{"formula": "YNi2Si2 (112)", "sg": "No. 139", "case": "without spin polarization", "xc": "r2SCAN", "work function Φ [eV]": 4.30}
{"formula": "TaWSi4", "sg": "P4/mmm", "case": "(103) surface", "xc": "r2SCAN", "work function Φ [eV]": 4.36}
{"formula": "ScSi (010)", "sg": "No. 62", "xc": "r2SCAN", "work function Φ [eV]": 3.84}
{"formula": "Sr14Ge11N6 (001)", "sg": "No. 59", "xc": "r²SCAN+rVV10", "work function Φ [eV]": 2.04}
{"formula": "Zr6ReOs2 (211)", "sg": "No. 140", "xc": "r2SCAN", "work function Φ [eV]": 3.51}
{"formula": "MnCoSi4 (102)", "sg": "No. 142", "case": "without spin polarization", "xc": "r2SCAN", "work function Φ [eV]": 4.98}
{"formula": "LiMg2SbP (112)", "sg": "No. 63", "xc": "LDA", "work function Φ [eV]": 4.10}
{"formula": "HfNb2C3 (110)", "sg": "No. 129", "xc": "r2SCAN", "work function Φ [eV]": 3.58}
{"formula": "Sc2ReAl", "sg": "Fm-3m", "case": "(210) surface", "xc": "r2SCAN", "work function Φ [eV]": 3.51}
{"formula": "Ta2WTc (110)", "sg": "No. 225", "xc": "r2SCAN", "work function Φ [eV]": 4.66}
{"formula": "K2CuInSb2 (010)", "sg": "No. 72", "xc": "r²SCAN+rVV10", "work function Φ [eV]": 1.88}
{"formula": "VPt3 (10-13)", "sg": "No. 194", "xc": "r2SCAN", "work function Φ [eV]": 4.92}
{"formula": "Zn3Ta2N3 (01-12)", "sg": "No. 166", "xc": "r2SCAN", "work function Φ [eV]": 4.06}
{"formula": "Sc2Fe3Ga4 (001)", "sg": "No. 69", "xc": "r2SCAN", "work function Φ [eV]": 4.59}
{"formula": "ScOs2Ga (311)", "sg": "No. 225", "xc": "r2SCAN", "work function Φ [eV]": 3.33}
{"formula": "Ti3B4C (01-18)", "sg": "No. 166", "xc": "r2SCAN", "work function Φ [eV]": 4.45}
{"formula": "RhPdAl2 (110)", "sg": "No. 225", "xc": "PBEsol", "work function Φ [eV]": 4.87}
{"formula": "1T-ZrTe2", "sg": "P-3m1", "case": "(0001) surface", "xc": "r²SCAN+D4", "work function Φ [eV]": 5.02}
{"formula": "TiMo2Ge (210)", "sg": "No. 225", "xc": "PBEsol", "work function Φ [eV]": 3.91}
{"formula": "ZrTi3Ta16N24 (11-20)", "sg": "No. 149", "xc": "r2SCAN", "work function Φ [eV]": 3.82}
{"formula": "Mg10N (10-17)", "sg": "No. 166", "xc": "r2SCAN", "work function Φ [eV]": 3.61}
{"formula": "RhSn", "sg": "Pnma", "case": "(011) surface", "xc": "r2SCAN", "work function Φ [eV]": 4.25}
{"formula": "MnFeCo4GaSi (112)", "sg": "No. 123", "xc": "r2SCAN", "work function Φ [eV]": 4.72}
{"formula": "RbZn2Sb2 (100)", "sg": "No. 62", "xc": "r2SCAN", "work function Φ [eV]": 2.66}
{"formula": "ordered Cu2Se2.5S0.5 (100)", "sg": "No. 59", "xc": "r2SCAN", "work function Φ [eV]": 5.38}
{"formula": "Mg2AgB2 (01-15)", "sg": "No. 166", "xc": "r2SCAN", "work function Φ [eV]": 3.92}
{"formula": "MoRe2B6 (110)", "sg": "No. 63", "xc": "r2SCAN", "work function Φ [eV]": 4.55}
{"formula": "CaAu2 (112)", "sg": "No. 74", "xc": "PBEsol", "work function Φ [eV]": 3.87}
{"formula": "ordered Ta0.75Nb0.25Tc (100)", "sg": "No. 229", "xc": "r2SCAN", "work function Φ [eV]": 3.14}
{"formula": "Ni9Pt (001)", "sg": "No. 139", "xc": "r2SCAN", "work function Φ [eV]": 4.92}
{"formula": "Ge4Re3Te3", "sg": "Im-3m", "case": "(211) surface", "xc": "r²SCAN+rVV10", "work function Φ [eV]": 4.71}
{"formula": "SrAl5Si (100)", "sg": "No. 123", "xc": "r2SCAN", "work function Φ [eV]": 3.52}